DFT results

[r2SCAN with HSE06 band edges] zircon (ZrSiO4), Pt at the Si position (remark: spin-orbit coupling matters here, and is left out; less sure for a partly filled d or f shell; a charge may not be stable; the host's gap may be too narrow): (2-/3-) triple acceptor level above the valence band = 4.83 eV, (2-/3-) triple acceptor level below the conduction band = 1.62 eV
[RPBE ΔSCF on r2SCAN+rVV10 geometries] bare NiSi (010) substrate (Pnma axes, b < a, c), C atom (bonded to 3 H and Al) of intact adsorbed AlMeCl2, adsorbate coverage of 0.89 per nm² (remark: not checked against measurements; the thin slab distorts; the surface is metastable, as it has a lower form; at best metastable, as a reacted form is lower; a charge-transfer final state, so the main line may lie higher): core-level C 1s binding-energy shift (relative to C bonded to 3 H and Al in gaseous AlMeCl2, after adding the adsorbate-free surface's work function) = -2.17 eV
[LAK on r2SCAN geometries] a-Ga2O3, Ga atom (bonded to 4 O; to 5 O without the defect; 2.46 Å from the defect) at interstitial H (charge +1; as a hydroxyl; nearest metals Ga at 2.4 Å, Ga at 2.5 Å, Ga at 2.7 Å, Ga at 3.0 Å and Ga at 3.5 Å) (remark: such values missed their lab check; a learned potential made the glass; includes a lasting rearrangement of the glass): ⁷¹Ga quadrupolar coupling constant C_Q = 23.9 MHz
[HSE06 on r2SCAN geometries] amorphous ternary oxide containing indium and gallium in a mole ratio of 3 to 1, O atom (bonded to 2 In and 1 Ga; 3.97 Å from the defect) at interstitial H (charge -1; as H on metal; nearest metals In at 1.9 Å, In at 1.9 Å, In at 2.4 Å, In at 3.1 Å and In at 3.2 Å) (remark: such values missed their lab check; a learned potential made the glass; usually not the lowest form at this charge): NQCC C_Q for ¹⁷O = -3.12 MHz